DFT results

| compound | system | method | remark | result |
|---|---|---|---|---|
| otherwise H-terminated Si(001)-(2×1) | reaction SiH3* + H* → SiH2* + H2(g) (elimination from an adsorbed fragment; the group's H leaves with the other site's H, and its Si atom bonds to that site) at neighbouring atoms of two dimers in one row (Si-SiH3 and Si-H), in-plane supercell area 2.36 nm² | ωB97M-V//r2SCAN+rVV10 with a CCSD(T) cluster correction | not checked against measurements | activation barrier 3.55 eV; reverse barrier (from the adsorbed products) 2.24 eV |
| a-SiO2 with an areal fluorine density of 4.1×10¹⁴ cm⁻² | etch step (*O)2SiF2 + Cl(g) → (*O)SiClF2 + *O• (Cl• breaking the Si-O back bond, from the Si side; once the site has reacted with 1 HF), 1.45 nm² cell, Si site starting with 1.56 and 1.57 Å bonds to F and 1.60 and 1.60 Å bonds to O | r2SCAN+rVV10 | this method missed its lab check on barriers; one patch of a glass that a learned potential made; one site of one small amorphous model; semilocal DFT tends to lower or remove radicals' barriers; the surface is metastable, as it has a lower form | activation barrier (from the adsorbed state) 1.22 eV; reverse barrier 0.03 eV; overall barrier (largest rise from any state to a later one) 1.22 eV |